formula; symmetry; case; lab value; method; remark; result
AgYSSe; Cmm2, no. 35; -; -; LDA+SOC; -; conduction-band effective mass 0.28 m₀
rutile vanadium dioxide; P42/mnm, no. 136; -; VO2 (low-temperature phase, P21/c): highest zone-centre phonon 710 cm⁻¹ (infrared-active, E perpendicular to a_m, infrared spectroscopy); LDA; without LO-TO splitting; top zone-centre optical mode 731 1/cm
strontium thioaluminate; I422, no. 97; -1.6% biaxial strain in the (110) plane; -; DSH; -; calculated minimum direct energy gap 5.830 eV
RuBiSe; P21/c; -; -; PET-OMat-S (machine-learned potential); -; heat of formation -0.21 eV/atom
Mg2SeTe; P4/mmm, no. 123; -; -; PET-OMat-S (machine-learned potential); -; heat of formation -0.97 eV/atom
CoFe2Ir6Zr3; C2/m, no. 12; -; -; HSE06; doubtful: the cell isn't fully relaxed; average volume per atom 15.4 Å3/atom
C14 zirconium dialuminide; P63/mmc, no. 194; -; -; r2SCAN; -; N(E) within ~0.4 eV of E_F 0.343 states/eV per atom
CaHOF; R3m, no. 160; -0.8% biaxial strain in the (0001) plane; -; r²SCAN+D4; -; "elastic strain energy 0.728 meV/atom; mean in-plane stress σ_∥ (positive = tensile) -1.081 GPa"
CsOsF6; R-3; -; -; r²SCAN+D3(BJ)-ATM; -; net spin moment 0.38 μ_B/atom
TiZrSi; I4/mmm, no. 139; -; -; r2SCAN; doubtful; "direction-averaged Drude plasma frequency 3.971 eV; ω_p ∥ c 3.866 eV"
TiNb3Ta2C6; P3m1, no. 156; -; -; r2SCAN; -; electron-phonon resistivity at 300 K 25.7 μΩ-cm
Ti2W2Ta; I4/mmm, no. 139; -; -; r2SCAN; -; electron-phonon resistivity at 300 K 52.7 μΩ-cm
SnY; Cmcm, no. 63; -; -; SevenNet-0 (machine-learned potential); -; frequency of the lowest Γ-point optical mode (negative values denote imaginary frequencies) 40.67 1/cm
Sn2CdMgO6; R3, no. 146; -; -; MACE-MPA-0 (machine-learned potential); without LO-TO splitting; top zone-centre optical mode 670 1/cm
SnKH; Ama2, no. 40; -; -; AFQMC; -; cohesive energy 2.423 eV/atom
PdCuIn4; I422; -; -; PET-OMat-S (machine-learned potential); -; bulk modulus B_0 66 GPa
Ti5Al2; C2/m; -; -; SCAN+rVV10; -; average volume per atom 16.5 Å3/atom
zinc sulfide; P3m1, no. 156; +2% biaxial strain in the (11-20) plane, other dimensions held; -; Stillinger-Weber (force field); -; "elastic strain energy 7.553 meV/atom; mean in-plane stress σ_∥ (positive = tensile) 2.914 GPa"
In2Sb2S3Se3; R3m, no. 160; -2% biaxial strain in the (0001) plane; -; r²SCAN+D3(BJ); -; "unit-cell parameter a 3.856 Å; lattice constant c 56.65 Å; ρ_calc 5.507 g/cm3; average distance from each atom to its closest neighbor 2.663 Å; shortest Sb–neighbor distance in the first coordination shell 2.638 Å; maximum distance from Sb to its first-shell neighbors 2.973 Å"
GaInP2; P3m1, no. 156; at 1.5 GPa; -; PBEsol; -; relative change in volume ΔV/V_0 -1.942 %
AuSr2P; R3m, no. 160; -; -; r2SCAN; -; energy per atom referenced to the Fm-3m structure 31.45 meV/atom
CaLiN; P42/mmc, no. 131; -; -; r2SCAN; -; conduction-band effective mass 0.30 m₀
ZrTeSe2S2; P-1, no. 2; -; -; rVV10; -; average volume per atom 25.9 Å3/atom
Cu2Mg2Ca; I4/mmm, no. 139; -; -; LDA+SOC; -; N(E) within ~0.2 eV of E_F 0.484 states/eV per atom
AlB2-type VB2; P6/mmm; -; resistivity 13 μΩ cm; PBEsol; -; "phonon contribution to the basal-plane electrical resistivity at 300 K 8.194 μΩ-cm; phonon-limited electrical resistivity ρ_c at 300 K 6.163 μΩ-cm; electron-phonon coupling strength λ 0.299; electron mean free path at 300 K 10.10 nm"
InAl3P3As; Pmm2; +1.5% biaxial strain in the (001) plane; -; SevenNet-l3i5 (machine-learned potential); -; "elastic strain energy 3.202 meV/atom; mean in-plane stress σ_∥ (positive = tensile) 1.492 GPa"
SrZn5; P6/mmm; -; -; r2SCAN; -; N(E) within ~0.4 eV of E_F 0.357 states/eV per atom
HgSn2Pb2S5; Cm, no. 8; +0.75% biaxial strain in the (010) plane; -; HSE06; -; calculated E_gap 1.06 eV
Pt2Ta; Cmcm, no. 63; +1.5% shear strain between [001] and [100]; -; SG4; -; "N(E) within ~0.2 eV of E_F 0.447 states/eV per atom; elastic strain energy 1.253 meV/atom; stress in shear 1.704 GPa"
NaSbSe2; R-3m; +1.5% biaxial strain in the (11-20) plane; -; PBEsol+D3(BJ); -; "elastic strain energy 2.935 meV/atom; mean in-plane stress σ_∥ (positive = tensile) 1.243 GPa"
WPt2; I4/mmm; -; -; SCAN; doubtful; mean carrier speed at the Fermi energy 3.055 10⁵ m/s
Sc2CaSe4; I422, no. 97; -; -; optB88-vdW; -; heat of formation -1.70 eV/atom